- C8H18N2Se4 [No. 12]: optB88-vdW calculated band gap 1.46 eV
- Ga7N3As3Sb [No. 44], +1% uniaxial strain parallel to [100]: SOGGA11 calculated band gap 0.00 eV
- NbAg2 [Immm]: HISS calculated band gap 0.00 eV
- B13C2 [R-3m]: r²SCAN calculated band gap 0.00 eV
- SrNi2O6 [No. 162], at the lattice parameters of SrPt2O6: TM calculated band gap 0.00 eV
- WAs [No. 109], at the lattice parameters of TaAs: LDA (VWN) calculated band gap 0.00 eV
- TaW2BC [No. 26]: HSE calculated band gap 0.00 eV
- Mg2Sb2O7 [No. 12]: HSE calculated band gap 4.12 eV
- krypton [No. 194], at 0.5 GPa: LDA calculated band gap 6.89 eV [experiment: Kr (solid) at ambient pressure: band gap = 11.6 eV (ionization to conduction band bottom)]
- Ga2InPAs2 [No. 156], biaxially strained by -3% in the (0001) plane: GGA-PBEsol (remark: doubtful: the gap is so narrow that the bands may be crossed or inverted) calculated band gap 0.08 eV
- HgZnSSe [R3m], +3% biaxial strain in the (0001) plane, other dimensions held: LDA calculated band gap 0.00 eV
- scandium(III) iodide [No. 176], starting from the P63/m structure: SCAN+rVV10 calculated band gap 2.02 eV